DFT results

InAl4GaN6 (space group P1) by DFT-PBEsol → mean Al–neighbor distance (4 nearest neighbors) 1.903 angstrom